Formula  Space group  System  Functional  Energy of substitution [eV]
SrMgGe  Pnma  Sb substituting for Ge, 1 in 8  PBEsol  -0.44
hexagonal Ga<sub>3</sub>Cu<sub>2</sub>Ca  P6/mmm  platinum replacing copper, 1 out of 12  PBEsol  -1.16